tetragonal AgScPbO4 (#82) by SevenNet-l3i5 (machine-learned potential) → compression modulus 42 GPa
Ti2CoSi (F-43m) by SevenNet-l3i5 (machine-learned potential) → compression modulus 140 GPa